| formula | space group | method | result |
|---|---|---|---|
| Ti3Nb2Ru5 | P4/mmm | PBEsol | density of states within about 0.2 eV of the Fermi level 0.676 states/eV per atom |
| YMn2B2 | I4/mmm | r2SCAN | density of states within about 0.2 eV of the Fermi level 0.534 states/eV per atom; spin polarisation near the Fermi level 11.13 %; largest spin moment on one atom 1.999 μB |